crystal & space group & method & result \\
\hline
NiNb2O6 & P42/mnm & r²SCAN+U shifted to the HSE06 gap & photon energy at which the direct absorption coefficient reaches 1 μm⁻¹ 3.80 eV; computed excess of the optical onset over the energy gap 0.21 eV; photon energy at which the direct absorption coefficient reaches 10 μm⁻¹ 4.20 eV; optical absorption coefficient for vertical transitions at a wavelength of 589 nm 0.00 per μm; ideal solar conversion efficiency of a 0.5 micron thick PV cell without phonon-assisted absorption 0.3 % \\
LaRu$_{2}$Zn$_{3}$ & P6/mmm & r2SCAN & computed bandgap energy 0.00 eV \\
K$_{3}$Ag$_{2}$Zr$_{4}$F$_{23}$ & P2$_{1}$/c & r2SCAN & conduction-band density-of-states effective mass 9.6 m₀; conduction-band effective DOS at room temperature 7.5e+20 cm^-3; energy separation to the next conduction band of the same spin 0.00 eV; E$_{CBM}$(opposite spin) − E$_{CBM}$ 4.52 eV; hole mass 47 m₀; hole density-of-states effective mass 13 m₀ \\
HfZrCSe & P6$_{3}$mc & r2SCAN & perceptual lightness L* 72; CIELAB red-green coordinate a* 4; b* value 11; C* (CIELAB color) 11 \\
Hf$_{3}$Pd$_{4}$Sb$_{4}$ & I$\bar{4}$2m & r²SCAN shifted to the HSE06 gap & n(0) 4.01; high-frequency dielectric constant ε$_{∞}$ 16.1; index of refraction n for 589 nm light 4.99; long-wavelength refractive-index anisotropy 0.030; double refraction for 589 nm light 0.307; photon energy at which the direct absorption coefficient reaches 1 μm⁻¹ 1.42 eV \\
Co$_{2}$PdRhSe$_{6}$ & R3 & r2SCAN & Pd local moment 0.04 μ_B \\
Ti$_{2}$CoGe$_{2}$ & C2/m & r2SCAN & minimum cobalt–germanium bond distance d$_{min}$ 2.27 Å; minimum titanium–cobalt bond distance d$_{min}$ 2.61 Å; minimum titanium–germanium bond distance d$_{min}$ 2.61 Å \\
Ba$_{2}$Au$_{4}$Zn$_{3}$Sn & P$\bar{4}$m2 & r2SCAN & perceptual lightness L* 85; CIELAB red-green coordinate a* 0.00; b* value 0.00; C* (CIELAB color) 1 \\